La2TeI2 (R-3m)
functional: r2SCAN+rVV10
total magnetic moment per atom: 0.0 μB/atom

Mg3Rh4Al (11-20) surface (R-3m)
functional: r²SCAN
work function: 4.4 eV